Simulation summary

MACE-MPA-0+D3(BJ) (machine-learned potential) gives titanium tin sulfide (Ti$_{2}$Sn$_{3}$S$_{10}$) (P-3m1) a B$_{0}$ of 47 GPa.
r2SCAN gives lanthanum nickel silicide (La$_{2}$Ni$_{3}$Si) (P-6m2) a resistivity ρ at 300 K of 39.2 uOhm cm.
HSE06 predicts that Cd3HgSe2Te2 (P3m1) has a calculated minimum direct band gap of 0.551 eV.
r2SCAN predicts that RbKNaRhH6 (P3m1) has a largest normal-mode wavenumber at the simulation cell's Brillouin-zone center of 1834 cm⁻¹ and a ΔH$_{mix}$ relative to K$_{2}$NaRhH$_{6}$ (P-3m1) and Rb$_{2}$NaRhH$_{6}$ (P-3m1) of 1.614 meV/atom.